First-principles data

1. BaPbZn2Sb2F2 (P4mm), 1 + 1 superlattice: DFT-HSE06 (remark: doubtful: it includes the strain energy of another functional's geometry) energy of formation -1.42 eV/atom
2. Mg2Ag2AsP (P4/nmm), 4 + 4 superlattice: DFT (LDA) (remark: doubtful: it includes the strain energy of another functional's geometry) energy of formation -0.26 eV/atom
3. YLuAg2Te4 (P-3m1), 2 + 2 superlattice: SCAN (remark: doubtful: it includes the strain energy of another functional's geometry) energy of formation -0.95 eV/atom
4. TaNbCo (P4/mbm), 1 + 1 superlattice: DFT-PBEsol energy of formation -0.23 eV/atom
5. RhNi3 (I4/mmm): MS0 (remark: doubtful: it includes the strain energy of another functional's geometry) energy of formation 0.02 eV/atom
6. TiNbNi2Cu2 (P-3m1): rev-vdW-DF2 (remark: doubtful: it includes the strain energy of another functional's geometry) energy of formation -0.15 eV/atom
7. BaSrMg2Co2Ga4 (P4/mmm), 2 + 2 superlattice: DFT-HSE06 (remark: doubtful: it includes the strain energy of another functional's geometry) energy of formation -0.16 eV/atom
8. LiNbFePb (F-43m): DFT-PBEsol energy of formation 0.02 eV/atom